Calculated properties

When *CH2NH2 → *CHNH2 + *H on the Al/Rh-terminated RhAl(110) facet is calculated with rev-vdW-DF2 (remark: this method missed its lab check), the activation barrier from the adsorbed reactant is 0.60 eV.
We ran HSE06 on r2SCAN+rVV10 geometries on rock salt Al0.75Sc0.25N with In on 8.33% of the cation sites (stress-free, one quasi-random Al32Sc12In4N48 cell) (remark: not checked against measurements) and found that its highest filled level relative to the wurtzite phase's (aligned at the anions) is 0.89 eV and its lowest empty level relative to the wurtzite phase's (aligned at the anions) is -0.40 eV.
When the bound F–vacancy pair, with the vacancy on the Al site, in Al3Sc (Pm-3m) (F coordinated by 1 Al and 2 Sc) is calculated with r2SCAN meta-GGA, the Bader charge of F is -0.97 e and the Bader volume of F is 12.0 Å³.
When gaseous AlH(NH3)⁺ (doublet, cation of: amminehydridoaluminium) is calculated with ωB97X-D3(BJ), the Hirshfeld charge on the Al atom is 0.66 e, the Hirshfeld charge on the lone H on the central Al is -0.10 e, the Hirshfeld charge on the ammine ligand is 0.44 e, the Hirshfeld spin population on the Al atom is 0.81, the Hirshfeld spin population on the lone H on the central Al is 0.12 and the Hirshfeld spin population on the ammine ligand is 0.07.
We ran r2SCAN+rVV10 on Al0.67Sc0.33N (wurtzite), Y content 8.33% of cation sites ((0001)-oriented film at +2% biaxial strain, single Al28Sc16Y4N48 special quasirandom structure) and found that its effective coordination number of N is 3.7 and its mean bond length of N is 1.987 Å.
We ran r2SCAN meta-GGA on Mg on Hf's site in HfO2 (Pca21) (in its lowest form at each charge) (remark: not checked against measurements) and found that its lowest principal value of the elastic dipole (positive if it expands the crystal) (charge -2, Fermi level at the valence band top) is -0.5 eV, its middle principal value of the elastic dipole (positive if it expands the crystal) (charge -2, Fermi level at the valence band top) is 4.7 eV and its highest principal value of the elastic dipole (positive if it expands the crystal) (charge -2, Fermi level at the valence band top) is 6.4 eV.
When Sb atom adsorbed on the surface of a freestanding 1T-ZrSe2 monolayer is calculated with dielectric-dependent range-separated hybrid r2SCAN (remark: such values missed their lab check), the transition level above valence band (+2/+1) is 0.56 eV, the transition level below conduction band (+2/+1) is 1.26 eV, the transition level relative to the vacuum level (+2/+1) is -5.94 eV, the transition level above valence band (+1/0) is 1.18 eV, the transition level below conduction band (+1/0) is 0.64 eV and the transition level relative to the vacuum level (+1/0) is -5.32 eV.
When an V(110) substrate with a pseudomorphic W coating (θ = 2 ML) is calculated with r2SCAN+rVV10 (remark: the slab's magnetism may be an artefact), the work function is 5.24 eV, the shortest distance from the first layer to substrate V is 2.70 Å, the Bader charge per atom of the first layer is -0.24 e, the magnitude of the top layer's Hirshfeld spin moment per atom is 0.00 μB and the top layer's d-band centre relative to the Fermi level is -0.03 eV.
We ran optB88-vdW//rev-vdW-DF2 on CH3C* on mixed Ru/Si-terminated RuSi(110) (CsCl structure) (remark: the same calculation in rev-vdW-DF2 missed its lab check) and found that its formation energy (against CH4(g) and H2(g)) is 1.91 eV.
We ran RPBE on a single Rh adatom on the Rh_0.75Bi_0.25 surface alloy on Rh(111) (alloyed in the top layer only) (remark: not checked against measurements; the added element's arrangement is assumed) and found that its hopping diffusion barrier in the easiest direction is 0.529 eV and its barrier for exchange with a surface atom is 0.575 eV.
When a neutral P atom on Si's site in H-covered 3C-SiC(001)-2×1 (1.52 nm² surface cell) is calculated with rev-vdW-DF2//r2SCAN+rVV10 (remark: r2SCAN+rVV10 missed its lab check; a carrier lies partly on the slab's underside), the segregation energy from the ninth atomic layer to the top atomic layer (negative if favourable) is -0.24 eV, the segregation energy from the ninth atomic layer to the third atomic layer (between the dimer rows) (negative if favourable) is 0.17 eV, the segregation energy from the ninth atomic layer to the third atomic layer (under a dimer row) (negative if favourable) is 0.14 eV and the segregation energy from the ninth atomic layer to the top atomic layer, with that site's H gone to the gas as ½ H2 (negative if favourable) is -1.22 eV.
When the reaction Ti(CH3)Cl3(g) + 3 Al(CH3)3(g) → Al3Ti(s) + 7/2 C2H6(g) + 3 CH3Cl(g) is calculated with CCSD(T) with measured sublimation enthalpies and rev-vdW-DF2's formation energy of the solid, the reaction enthalpy at 298 K is 0.75 eV.
We ran PBEsol + non-self-consistent spin-orbit coupling on rescaled r2SCAN geometries on a free-standing 0.4 nm thick (001) film of Mo2N (I41/amd) (6 atomic layers, 300 K, current along the less conductive in-plane <100> axis) (remark: not checked against measurements) and found that its ballistic conductance per width (Fermi level shifted by -0.2 eV) is 1.68 G₀/nm, its ballistic conductance per width (Fermi level shifted by -0.1 eV) is 1.24 G₀/nm, its ballistic conductance per width (Fermi level shifted by +0.1 eV) is 2.41 G₀/nm and its ballistic conductance per width (Fermi level shifted by +0.2 eV) is 2.35 G₀/nm.
We ran rev-vdW-DF2 on H2* dissociation to 2 H* on Cp/Mo(110) at 2.3 Cp/nm² (surface cell area 1.75 nm²) and found that its H-H distance in the transition state (breaking bond) is 1.05 Å, its magnitude of the transition state's imaginary frequency (rigid slab) is 675 cm-1, its net Bader charge on the adsorbate in the transition state is -0.35 e and its zero-point correction to the forward barrier is -0.08 eV.
We ran r2SCAN meta-GGA on a free-standing (111) slab, 0.69 nm thick, of Al (Fm-3m) (at 300 K, for charge transport in the [10-1] direction in a slab of 3 atomic planes) (remark: not checked against measurements) and found that its ballistic conductance per width is 10.7 G₀/nm, its ballistic conductance per cross-sectional area is 1.20 ×10¹⁵ S/m², its ratio to the bulk's ballistic conductance per area is 0.871 and its ratio to the bulk's conductivity (at the same constant relaxation time) is 0.721.
We ran r2SCAN+rVV10 on polar orthorhombic Hf0.5Zr0.5O2 (space group 29) with cation-site La at 6.25% and compensating O vacancies on 1.56% of the O sublattice ((111)-oriented film at 0% biaxial strain, single Hf15Zr15La2O63 special quasirandom structure) and found that its mean Bader charge of La is 2.14 e, its mean Bader charge of Hf is 2.73 e, its mean Bader charge of Zr is 2.68 e and its mean Bader charge of O is -1.36 e.